Simulation summary

Ta2Mo2O11 (R-3m) was studied in HSE06, where its calculated min. direct gap equals 4.06 eV.